Computed values

Crystal  Case  Method  Remark  Result
ferroelectric orthorhombic hafnium oxide  F-for-O substitution paired with a Ti-for-Hf substitution, charge -1, spin 1, on the O site with 3 Hf at a mean 2.10 Å, about C1 symmetry, nucleus: F with 1 Ti at 2.20 Å, 2 Hf at 2.20 to 2.23 Å and 1 O at 2.45 Å, part of the defect, 2.2 Å from the atom with the most spin  HSE06  the electron may be partly the host's own  net spin within the atom's Voronoi cell 0.035 electrons; p-orbital spin population in the atom's PAW sphere 0.002 electrons
4H-silicon carbide  Pt-for-Si substitution, 4H polytype, charge 0, spin 1, on the hexagonal site of Si, about Cs symmetry, nucleus: Pt with 4 C at 2.03 to 2.09 Å, part of the defect and with the most spin  r²SCAN on HSE06 geometries  the ground state is unsure  net spin within the atom's Voronoi cell 0.640 electrons